Within a mean-field microkinetic model on rev-vdW-DF2 (worse than guessing on published processes), thermal ALD of Ru on Ru(0001) from RuO4, then H2 (doses: 10 Pa for 2 s then 100 Pa for 10 s, with 5 s purges) (remark: this model missed its lab check; self-limited growth) is found to have a net Ru gain per ALD cycle at a substrate temperature of 200 °C of 2.1 atoms/nm², a net Ru gain per ALD cycle at a substrate temperature of 300 °C of 2.6 atoms/nm² and a net Ru gain per ALD cycle at a substrate temperature of 400 °C of 2.9 atoms/nm².